Calculated properties

With transition-state theory on ωB97M-V//r2SCAN+rVV10, we obtain for the reaction O-H* + Ta(NtBu)(NEt2)3 → O-Ta(NtBu)(NEt2)2* + HNEt2 (first ligand exchange) on hydroxylated hexagonal La2O3(0001), with 10.0 OH per nm² (1.20 nm² cell) (remark: r2SCAN+rVV10 missed its lab check on barriers; crowded by its periodic images) a log10 of the rate constant of crossing the barrier in s⁻¹ (from the adsorbed state, 100 °C) of 7.4, a log10 of the rate constant of crossing the barrier in s⁻¹ (from the adsorbed state, 200 °C) of 8.5, a log10 of the rate constant of crossing the barrier in s⁻¹ (from the adsorbed state, 300 °C) of 9.2 and a log10 of the rate constant of crossing the barrier in s⁻¹ (from the adsorbed state, 400 °C) of 9.7.